Simulation summary

[r²SCAN] Y11PtF36 (space group P1): volume = 11.6 Å³ per atom
[r²SCAN] Mg2ZnSeS2 (space group Cmc21, orthorhombic): volume = 22.8 Å³ per atom